Relaxed structures from a DFT study of an adlayer of NO on Ir(100)

They can include metastable forms and reference structures, such as a clean host or a free molecule. Learned potentials proposed many of the starting structures, and made any amorphous part.

A slab (Ir80N16O16), relaxed in rev-vdW-DF2 with the first 48 atoms held:
112
Lattice="10.9144 0 0 0 10.9144 0 0 0 25" pbc="T T F"
Ir 0 0 6
Ir 2.729 0 6
Ir 5.457 0 6
Ir 8.186 0 6
Ir 0 2.729 6
Ir 2.729 2.729 6
Ir 5.457 2.729 6
Ir 8.186 2.729 6
Ir 0 5.457 6
Ir 2.729 5.457 6
Ir 5.457 5.457 6
Ir 8.186 5.457 6
Ir 0 8.186 6
Ir 2.729 8.186 6
Ir 5.457 8.186 6
Ir 8.186 8.186 6
Ir 1.364 1.364 7.929
Ir 4.093 1.364 7.929
Ir 6.822 1.364 7.929
Ir 9.55 1.364 7.929
Ir 1.364 4.093 7.929
Ir 4.093 4.093 7.929
Ir 6.822 4.093 7.929
Ir 9.55 4.093 7.929
Ir 1.364 6.822 7.929
Ir 4.093 6.822 7.929
Ir 6.822 6.822 7.929
Ir 9.55 6.822 7.929
Ir 1.364 9.55 7.929
Ir 4.093 9.55 7.929
Ir 6.822 9.55 7.929
Ir 9.55 9.55 7.929
Ir 0 0 9.859
Ir 2.729 0 9.859
Ir 5.457 0 9.859
Ir 8.186 0 9.859
Ir 0 2.729 9.859
Ir 2.729 2.729 9.859
Ir 5.457 2.729 9.859
Ir 8.186 2.729 9.859
Ir 0 5.457 9.859
Ir 2.729 5.457 9.859
Ir 5.457 5.457 9.859
Ir 8.186 5.457 9.859
Ir 0 8.186 9.859
Ir 2.729 8.186 9.859
Ir 5.457 8.186 9.859
Ir 8.186 8.186 9.859
Ir 1.364 1.364 11.779
Ir 4.093 1.364 11.779
Ir 6.822 1.364 11.779
Ir 9.55 1.364 11.779
Ir 1.364 4.093 11.779
Ir 4.093 4.093 11.779
Ir 6.821 4.093 11.779
Ir 9.55 4.093 11.779
Ir 1.365 6.822 11.779
Ir 4.093 6.821 11.779
Ir 6.822 6.822 11.779
Ir 9.55 6.822 11.779
Ir 1.364 9.55 11.779
Ir 4.093 9.55 11.779
Ir 6.822 9.55 11.779
Ir 9.55 9.55 11.779
Ir 0 0 13.812
Ir 2.729 0.001 13.812
Ir 5.457 0 13.812
Ir 8.186 0 13.812
Ir 0 2.729 13.812
Ir 2.729 2.729 13.812
Ir 5.457 2.729 13.812
Ir 8.186 2.729 13.812
Ir 0 5.457 13.812
Ir 2.729 5.457 13.812
Ir 5.457 5.458 13.812
Ir 8.186 5.457 13.812
Ir 0 8.185 13.812
Ir 2.729 8.186 13.812
Ir 5.457 8.186 13.812
Ir 8.186 8.186 13.812
N 2.727 1.364 15.223
N 5.456 1.364 15.223
N 8.184 1.364 15.223
N 10.913 1.365 15.222
N 0 4.093 15.223
N 2.729 4.093 15.223
N 5.458 4.093 15.222
N 8.186 4.093 15.222
N 2.727 6.821 15.222
N 5.456 6.822 15.223
N 8.184 6.821 15.222
N 10.913 6.822 15.223
N 2.73 9.55 15.222
N 0.001 9.551 15.222
N 5.459 9.55 15.223
N 8.188 9.55 15.223
O 2.726 1.364 16.414
O 5.454 1.364 16.414
O 8.183 1.364 16.414
O 10.911 1.365 16.414
O 0 4.093 16.414
O 2.729 4.093 16.414
O 5.458 4.093 16.413
O 8.186 4.093 16.414
O 2.725 6.821 16.414
O 5.454 6.821 16.414
O 8.183 6.821 16.414
O 10.911 6.822 16.414
O 2.731 9.549 16.413
O 8.189 9.55 16.414
O 0.003 9.551 16.414
O 5.46 9.55 16.414

A slab (Ir80N16O16), relaxed in rev-vdW-DF2 with the first 48 atoms held:
112
Lattice="10.9144 0 0 0 10.9144 0 0 0 25" pbc="T T F"
Ir 0 0 6
Ir 2.729 0 6
Ir 5.457 0 6
Ir 8.186 0 6
Ir 0 2.729 6
Ir 2.729 2.729 6
Ir 5.457 2.729 6
Ir 8.186 2.729 6
Ir 0 5.457 6
Ir 2.729 5.457 6
Ir 5.457 5.457 6
Ir 8.186 5.457 6
Ir 0 8.186 6
Ir 2.729 8.186 6
Ir 5.457 8.186 6
Ir 8.186 8.186 6
Ir 1.364 1.364 7.929
Ir 4.093 1.364 7.929
Ir 6.822 1.364 7.929
Ir 9.55 1.364 7.929
Ir 1.364 4.093 7.929
Ir 4.093 4.093 7.929
Ir 6.822 4.093 7.929
Ir 9.55 4.093 7.929
Ir 1.364 6.822 7.929
Ir 4.093 6.822 7.929
Ir 6.822 6.822 7.929
Ir 9.55 6.822 7.929
Ir 1.364 9.55 7.929
Ir 4.093 9.55 7.929
Ir 6.822 9.55 7.929
Ir 9.55 9.55 7.929
Ir 0 0 9.859
Ir 2.729 0 9.859
Ir 5.457 0 9.859
Ir 8.186 0 9.859
Ir 0 2.729 9.859
Ir 2.729 2.729 9.859
Ir 5.457 2.729 9.859
Ir 8.186 2.729 9.859
Ir 0 5.457 9.859
Ir 2.729 5.457 9.859
Ir 5.457 5.457 9.859
Ir 8.186 5.457 9.859
Ir 0 8.186 9.859
Ir 2.729 8.186 9.859
Ir 5.457 8.186 9.859
Ir 8.186 8.186 9.859
Ir 1.359 1.364 11.782
Ir 4.091 1.364 11.775
Ir 6.822 1.364 11.776
Ir 9.555 1.365 11.783
Ir 1.359 4.093 11.782
Ir 4.091 4.093 11.775
Ir 6.823 4.093 11.776
Ir 9.555 4.093 11.783
Ir 1.359 6.822 11.782
Ir 4.091 6.821 11.775
Ir 6.822 6.821 11.776
Ir 9.555 6.822 11.783
Ir 1.359 9.55 11.782
Ir 4.091 9.55 11.775
Ir 6.823 9.55 11.776
Ir 9.555 9.55 11.783
Ir 2.726 0 13.811
Ir 5.455 0 13.806
Ir 8.186 -0.001 13.812
Ir 2.726 2.728 13.811
Ir 5.455 2.729 13.806
Ir 8.186 2.728 13.812
Ir 10.912 2.727 13.801
Ir 2.726 5.457 13.811
Ir 5.455 5.457 13.806
Ir 8.186 5.457 13.812
Ir 10.912 5.456 13.801
Ir 2.726 8.185 13.811
Ir 5.455 8.186 13.806
Ir 8.186 8.185 13.812
Ir 10.912 8.185 13.801
Ir 10.912 10.913 13.801
N 2.691 1.364 15.214
N 5.454 1.364 15.215
N 8.215 1.364 15.216
N 2.691 4.093 15.214
N 5.453 4.093 15.215
N 8.215 4.092 15.216
N 2.691 6.821 15.214
N 5.454 6.821 15.215
N 8.215 6.821 15.216
N 2.691 9.55 15.214
N 8.215 9.55 15.216
N 5.453 9.55 15.215
N 10.91 2.727 15.578
N 10.911 5.456 15.578
N 10.91 8.185 15.578
N 10.911 10.913 15.578
O 2.64 1.364 16.407
O 5.453 1.364 16.407
O 8.258 1.364 16.409
O 2.642 4.092 16.407
O 5.45 4.093 16.407
O 8.259 4.092 16.409
O 2.64 6.821 16.407
O 5.453 6.821 16.407
O 8.258 6.821 16.409
O 2.642 9.549 16.407
O 8.26 9.549 16.409
O 5.45 9.55 16.407
O 10.9 2.726 16.745
O 10.901 5.455 16.745
O 10.9 8.183 16.745
O 10.901 10.912 16.745

A slab (Ir80N16O16), relaxed in rev-vdW-DF2 with the first 48 atoms held:
112
Lattice="10.9144 0 0 0 10.9144 0 0 0 25" pbc="T T F"
Ir 0 0 6
Ir 2.729 0 6
Ir 5.457 0 6
Ir 8.186 0 6
Ir 0 2.729 6
Ir 2.729 2.729 6
Ir 5.457 2.729 6
Ir 8.186 2.729 6
Ir 0 5.457 6
Ir 2.729 5.457 6
Ir 5.457 5.457 6
Ir 8.186 5.457 6
Ir 0 8.186 6
Ir 2.729 8.186 6
Ir 5.457 8.186 6
Ir 8.186 8.186 6
Ir 1.364 1.364 7.929
Ir 4.093 1.364 7.929
Ir 6.822 1.364 7.929
Ir 9.55 1.364 7.929
Ir 1.364 4.093 7.929
Ir 4.093 4.093 7.929
Ir 6.822 4.093 7.929
Ir 9.55 4.093 7.929
Ir 1.364 6.822 7.929
Ir 4.093 6.822 7.929
Ir 6.822 6.822 7.929
Ir 9.55 6.822 7.929
Ir 1.364 9.55 7.929
Ir 4.093 9.55 7.929
Ir 6.822 9.55 7.929
Ir 9.55 9.55 7.929
Ir 0 0 9.859
Ir 2.729 0 9.859
Ir 5.457 0 9.859
Ir 8.186 0 9.859
Ir 0 2.729 9.859
Ir 2.729 2.729 9.859
Ir 5.457 2.729 9.859
Ir 8.186 2.729 9.859
Ir 0 5.457 9.859
Ir 2.729 5.457 9.859
Ir 5.457 5.457 9.859
Ir 8.186 5.457 9.859
Ir 0 8.186 9.859
Ir 2.729 8.186 9.859
Ir 5.457 8.186 9.859
Ir 8.186 8.186 9.859
Ir 1.364 1.368 11.779
Ir 4.093 1.368 11.779
Ir 6.821 1.368 11.779
Ir 9.55 1.368 11.779
Ir 1.364 4.088 11.779
Ir 4.093 4.088 11.779
Ir 6.821 4.088 11.779
Ir 9.55 4.088 11.779
Ir 1.364 6.826 11.779
Ir 4.093 6.826 11.779
Ir 6.821 6.826 11.779
Ir 9.55 6.826 11.779
Ir 1.364 9.545 11.779
Ir 4.093 9.545 11.779
Ir 6.821 9.545 11.779
Ir 9.55 9.545 11.779
Ir 0 -0.001 13.808
Ir 2.729 0 13.808
Ir 5.457 -0.001 13.808
Ir 8.186 -0.001 13.808
Ir 0 2.727 13.8
Ir 2.728 2.728 13.8
Ir 5.457 2.727 13.8
Ir 8.185 2.728 13.8
Ir 0 5.456 13.808
Ir 2.729 5.457 13.808
Ir 5.457 5.456 13.808
Ir 8.186 5.457 13.808
Ir -0.001 8.185 13.8
Ir 2.728 8.185 13.8
Ir 5.457 8.184 13.8
Ir 8.185 8.185 13.8
N 1.365 5.454 15.208
N 4.094 5.453 15.208
N 6.822 5.453 15.208
N 9.55 5.453 15.208
N 1.365 10.911 15.208
N 4.094 10.91 15.208
N 6.822 10.91 15.208
N 9.551 10.911 15.208
N -0.001 2.723 15.577
N 2.728 2.726 15.577
N 5.457 2.722 15.577
N 8.185 2.727 15.577
N -0.001 8.18 15.577
N 2.728 8.184 15.577
N 5.457 8.179 15.577
N 8.185 8.184 15.577
O 1.365 5.449 16.404
O 4.094 5.449 16.404
O 6.822 5.449 16.404
O 9.55 5.449 16.404
O 1.365 10.906 16.404
O 4.093 10.906 16.404
O 6.822 10.906 16.404
O 9.55 10.906 16.404
O 2.727 2.721 16.745
O 5.455 2.714 16.745
O 8.184 2.721 16.745
O 10.913 2.715 16.745
O 2.727 8.179 16.745
O 5.456 8.171 16.745
O 8.184 8.178 16.745
O 10.913 8.172 16.745

A slab (Ir80N17O17), relaxed in rev-vdW-DF2 with the first 48 atoms held:
114
Lattice="10.9144 0 0 0 10.9144 0 0 0 25" pbc="T T F"
Ir 0 0 6
Ir 2.729 0 6
Ir 5.457 0 6
Ir 8.186 0 6
Ir 0 2.729 6
Ir 2.729 2.729 6
Ir 5.457 2.729 6
Ir 8.186 2.729 6
Ir 0 5.457 6
Ir 2.729 5.457 6
Ir 5.457 5.457 6
Ir 8.186 5.457 6
Ir 0 8.186 6
Ir 2.729 8.186 6
Ir 5.457 8.186 6
Ir 8.186 8.186 6
Ir 1.364 1.364 7.929
Ir 4.093 1.364 7.929
Ir 6.822 1.364 7.929
Ir 9.55 1.364 7.929
Ir 1.364 4.093 7.929
Ir 4.093 4.093 7.929
Ir 6.822 4.093 7.929
Ir 9.55 4.093 7.929
Ir 1.364 6.822 7.929
Ir 4.093 6.822 7.929
Ir 6.822 6.822 7.929
Ir 9.55 6.822 7.929
Ir 1.364 9.55 7.929
Ir 4.093 9.55 7.929
Ir 6.822 9.55 7.929
Ir 9.55 9.55 7.929
Ir 0 0 9.859
Ir 2.729 0 9.859
Ir 5.457 0 9.859
Ir 8.186 0 9.859
Ir 0 2.729 9.859
Ir 2.729 2.729 9.859
Ir 5.457 2.729 9.859
Ir 8.186 2.729 9.859
Ir 0 5.457 9.859
Ir 2.729 5.457 9.859
Ir 5.457 5.457 9.859
Ir 8.186 5.457 9.859
Ir 0 8.186 9.859
Ir 2.729 8.186 9.859
Ir 5.457 8.186 9.859
Ir 8.186 8.186 9.859
Ir 1.37 1.358 11.761
Ir 4.088 1.358 11.761
Ir 6.827 1.371 11.784
Ir 9.545 1.371 11.784
Ir 1.363 4.1 11.793
Ir 4.095 4.1 11.793
Ir 6.82 4.091 11.78
Ir 9.551 4.091 11.78
Ir 1.363 6.814 11.794
Ir 4.095 6.814 11.793
Ir 6.82 6.823 11.78
Ir 9.552 6.823 11.78
Ir 6.827 9.543 11.784
Ir 9.545 9.543 11.784
Ir 1.37 9.557 11.761
Ir 4.088 9.557 11.76
Ir 2.726 0 13.797
Ir 5.46 0 13.797
Ir 8.183 -0.001 13.817
Ir 10.911 0 13.798
Ir 0.006 2.693 13.801
Ir 2.727 2.699 13.769
Ir 5.45 2.693 13.801
Ir 8.184 2.713 13.809
Ir 2.728 5.457 13.822
Ir 8.185 5.457 13.761
Ir 0.006 8.222 13.801
Ir 2.727 8.214 13.769
Ir 5.45 8.222 13.801
Ir 8.184 8.2 13.808
Ir 0.069 5.457 13.9
Ir 5.387 5.457 13.9
N 5.499 1.337 15.206
N 10.861 1.337 15.206
N 0.326 3.948 15.221
N 5.127 3.948 15.221
N 6.964 5.457 15.221
N 9.406 5.457 15.222
N 0.326 6.966 15.221
N 5.128 6.966 15.221
N 5.5 9.578 15.207
N 10.861 9.578 15.207
N 2.721 -0.001 15.576
N 8.182 -0.001 15.593
N 2.728 2.657 15.55
N 8.182 2.8 15.583
N 2.727 5.457 15.602
N 8.183 8.113 15.583
N 2.728 8.257 15.55
O 5.522 1.34 16.402
O 10.828 1.341 16.401
O 0.435 3.947 16.409
O 5.016 3.948 16.408
O 6.961 5.457 16.41
O 9.408 5.458 16.41
O 0.435 6.967 16.409
O 5.016 6.966 16.408
O 5.524 9.574 16.402
O 10.83 9.573 16.402
O 2.708 0 16.744
O 2.723 2.634 16.718
O 8.176 2.88 16.75
O 8.178 8.034 16.75
O 2.724 8.28 16.718
O 8.172 0 16.761
O 2.725 5.457 16.769

A slab (Ir80N17O17), relaxed in rev-vdW-DF2 with the first 48 atoms held:
114
Lattice="10.9144 0 0 0 10.9144 0 0 0 25" pbc="T T F"
Ir 0 0 6
Ir 2.729 0 6
Ir 5.457 0 6
Ir 8.186 0 6
Ir 0 2.729 6
Ir 2.729 2.729 6
Ir 5.457 2.729 6
Ir 8.186 2.729 6
Ir 0 5.457 6
Ir 2.729 5.457 6
Ir 5.457 5.457 6
Ir 8.186 5.457 6
Ir 0 8.186 6
Ir 2.729 8.186 6
Ir 5.457 8.186 6
Ir 8.186 8.186 6
Ir 1.364 1.364 7.929
Ir 4.093 1.364 7.929
Ir 6.822 1.364 7.929
Ir 9.55 1.364 7.929
Ir 1.364 4.093 7.929
Ir 4.093 4.093 7.929
Ir 6.822 4.093 7.929
Ir 9.55 4.093 7.929
Ir 1.364 6.822 7.929
Ir 4.093 6.822 7.929
Ir 6.822 6.822 7.929
Ir 9.55 6.822 7.929
Ir 1.364 9.55 7.929
Ir 4.093 9.55 7.929
Ir 6.822 9.55 7.929
Ir 9.55 9.55 7.929
Ir 0 0 9.859
Ir 2.729 0 9.859
Ir 5.457 0 9.859
Ir 8.186 0 9.859
Ir 0 2.729 9.859
Ir 2.729 2.729 9.859
Ir 5.457 2.729 9.859
Ir 8.186 2.729 9.859
Ir 0 5.457 9.859
Ir 2.729 5.457 9.859
Ir 5.457 5.457 9.859
Ir 8.186 5.457 9.859
Ir 0 8.186 9.859
Ir 2.729 8.186 9.859
Ir 5.457 8.186 9.859
Ir 8.186 8.186 9.859
Ir 1.364 1.361 11.802
Ir 4.093 1.381 11.812
Ir 6.823 1.361 11.802
Ir 9.55 1.392 11.759
Ir 1.364 4.09 11.79
Ir 4.093 4.116 11.752
Ir 6.822 4.089 11.79
Ir 9.55 4.082 11.824
Ir 1.371 6.812 11.762
Ir 4.093 6.831 11.775
Ir 6.815 6.812 11.762
Ir 9.55 6.809 11.77
Ir 9.55 9.546 11.779
Ir 1.364 9.557 11.768
Ir 4.093 9.572 11.77
Ir 6.822 9.557 11.768
Ir 2.722 0.021 13.817
Ir 5.465 0.022 13.818
Ir 2.756 2.765 13.803
Ir 5.431 2.765 13.803
Ir 0.015 5.479 13.793
Ir 2.744 5.526 13.79
Ir 5.443 5.526 13.79
Ir 8.171 5.478 13.793
Ir 0.036 8.166 13.757
Ir 2.736 8.216 13.812
Ir 5.45 8.216 13.812
Ir 8.15 8.166 13.757
Ir 0.004 10.835 13.759
Ir 8.182 10.835 13.758
Ir 0.033 2.761 13.929
Ir 8.153 2.76 13.93
N 9.55 7.934 15.142
N 0.2 1.106 15.23
N 7.986 1.105 15.23
N 4.093 2.67 15.215
N 1.518 3.133 15.226
N 6.668 3.133 15.226
N 1.352 8.299 15.196
N 4.093 8.272 15.212
N 6.834 8.3 15.196
N 9.551 10.155 15.204
N 9.55 3.135 15.264
N 2.703 0.021 15.596
N 5.483 0.022 15.596
N 0.038 5.557 15.571
N 2.754 5.622 15.569
N 5.432 5.622 15.57
N 8.149 5.556 15.571
O 9.55 7.791 16.327
O 0.199 1.109 16.42
O 7.988 1.108 16.42
O 4.093 2.661 16.411
O 1.524 3.288 16.408
O 6.662 3.288 16.408
O 1.316 8.392 16.387
O 4.093 8.358 16.405
O 6.87 8.393 16.387
O 9.551 10.211 16.392
O 9.55 3.228 16.453
O 0.062 5.603 16.737
O 8.124 5.603 16.737
O 2.762 5.813 16.723
O 5.425 5.814 16.723
O 2.672 0.074 16.761
O 5.512 0.075 16.761

A slab (Ir80N18O18), relaxed in rev-vdW-DF2 with the first 48 atoms held:
116
Lattice="10.9144 0 0 0 10.9144 0 0 0 25" pbc="T T F"
Ir 0 0 6
Ir 2.729 0 6
Ir 5.457 0 6
Ir 8.186 0 6
Ir 0 2.729 6
Ir 2.729 2.729 6
Ir 5.457 2.729 6
Ir 8.186 2.729 6
Ir 0 5.457 6
Ir 2.729 5.457 6
Ir 5.457 5.457 6
Ir 8.186 5.457 6
Ir 0 8.186 6
Ir 2.729 8.186 6
Ir 5.457 8.186 6
Ir 8.186 8.186 6
Ir 1.364 1.364 7.929
Ir 4.093 1.364 7.929
Ir 6.822 1.364 7.929
Ir 9.55 1.364 7.929
Ir 1.364 4.093 7.929
Ir 4.093 4.093 7.929
Ir 6.822 4.093 7.929
Ir 9.55 4.093 7.929
Ir 1.364 6.822 7.929
Ir 4.093 6.822 7.929
Ir 6.822 6.822 7.929
Ir 9.55 6.822 7.929
Ir 1.364 9.55 7.929
Ir 4.093 9.55 7.929
Ir 6.822 9.55 7.929
Ir 9.55 9.55 7.929
Ir 0 0 9.859
Ir 2.729 0 9.859
Ir 5.457 0 9.859
Ir 8.186 0 9.859
Ir 0 2.729 9.859
Ir 2.729 2.729 9.859
Ir 5.457 2.729 9.859
Ir 8.186 2.729 9.859
Ir 0 5.457 9.859
Ir 2.729 5.457 9.859
Ir 5.457 5.457 9.859
Ir 8.186 5.457 9.859
Ir 0 8.186 9.859
Ir 2.729 8.186 9.859
Ir 5.457 8.186 9.859
Ir 8.186 8.186 9.859
Ir 1.366 1.363 11.773
Ir 4.087 1.352 11.759
Ir 6.828 1.357 11.802
Ir 9.569 1.381 11.794
Ir 1.345 4.104 11.778
Ir 4.081 4.119 11.76
Ir 6.83 4.105 11.762
Ir 9.547 4.095 11.808
Ir 1.37 6.815 11.802
Ir 4.112 6.838 11.794
Ir 6.823 6.821 11.773
Ir 9.544 6.809 11.759
Ir 1.372 9.562 11.762
Ir 4.09 9.552 11.808
Ir 6.802 9.561 11.778
Ir 9.538 9.576 11.76
Ir 2.711 2.737 13.713
Ir 5.405 2.695 13.659
Ir 8.168 8.194 13.712
Ir 10.863 8.152 13.659
Ir 5.493 0.041 13.83
Ir 2.774 0.101 13.801
Ir 5.523 5.334 13.832
Ir 2.771 5.444 13.794
Ir 0.036 5.498 13.83
Ir 8.232 5.559 13.801
Ir 0.065 10.791 13.832
Ir 8.228 10.901 13.793
Ir 10.898 2.744 13.936
Ir 8.056 2.84 13.878
Ir 5.441 8.201 13.936
Ir 2.6 8.297 13.878
N 6.488 3.713 15.069
N 1.031 9.17 15.069
N 7.886 1.294 15.171
N 4.122 2.733 15.207
N 1.51 3.114 15.184
N 9.471 3.206 15.221
N 2.429 6.751 15.171
N 9.58 8.19 15.207
N 6.967 8.571 15.184
N 4.014 8.663 15.221
N 0.048 1.117 15.257
N 5.505 6.574 15.257
N 3.867 4.605 15.451
N 9.324 10.062 15.45
N 5.505 0.072 15.608
N 2.721 0.211 15.581
N 0.048 5.529 15.608
N 8.179 5.668 15.581
O 4.172 2.273 16.316
O 6.448 3.671 16.275
O 9.629 7.731 16.316
O 0.991 9.128 16.275
O 0.081 1.14 16.446
O 7.779 1.343 16.357
O 1.565 3.242 16.369
O 9.453 3.289 16.41
O 5.538 6.597 16.446
O 2.323 6.8 16.357
O 3.995 8.746 16.41
O 7.022 8.7 16.369
O 3.821 4.853 16.6
O 9.278 10.31 16.6
O 2.604 0.24 16.737
O 8.062 5.697 16.737
O 5.559 0.034 16.768
O 0.102 5.491 16.768
